DFT results

Substitutional platinum on the aluminum site in alpha-Al2O3 (charge -3, atom: Al with 6 O at 1.77 to 2.24 Å, 3.0 Å from the defect) was studied in DFT (r2SCAN), where its ground-state Bader charge of Al equals 2.50 e and its change in Al Bader charge relative to the perfect crystal equals -0.01 e.